Computed values

Crystal	Case	Theory	Remark	Result
C2/m Ta2Te3(20-1) on P6/mmm La10Si8O3(10-10)	-	r²SCAN+rVV10	-	work of separation 1.12 J/m²; shortest distance across 2.96 Å; contact potential 2.46 eV
HfSSe/WSSe bilayer	-	HSE06 with r²SCAN's spin-orbit shift	-	computed lower sheet's gap 1.904 eV; computed upper sheet's gap 1.411 eV
face-centered cubic Pd(110)/cubic BAs(110) stack	-	r²SCAN+rVV10	-	shortest distance across 2.07 Å; interface dipole -0.28 eV
In0.6875Al0.3125As0.9375Sb0.0625/InAs on InAs(110)	-	HSE06+SOC	-	electron barrier from the first layer into the second -0.296 eV; hole barrier from the first layer into the second -0.011 eV; computed first layer's gap 0.607 eV; computed second layer's gap 0.300 eV
anti-K2NiF4-type Ca₄Bi₂O(001)/trigonal GeO₂(10-11) junction	-	r²SCAN+rVV10 with HSE06 band edges	-	valence offset (film less substrate) 4.36 eV; conduction offset (film less substrate) -0.15 eV
Al substituting for Si at the MoSi₂(110)/Si(001) interface	1.12×10¹⁴ cm⁻²	DFT-r2SCAN	an idealized interface; this method failed its lab check	electron barrier 0.58 eV; hole barrier 0.20 eV
Pm-3m SrTiO3(110) on Pm-3m Ca3SnO(110)	-	r²SCAN+rVV10 with HSE06 band edges	-	valence offset (film less substrate) -3.75 eV; conduction offset (film less substrate) -0.65 eV
tetragonal Ta₂Si(112)/orthorhombic CsCuO(110) stack	-	r²SCAN+rVV10	-	shortest distance across 1.94 Å; interface dipole 2.57 eV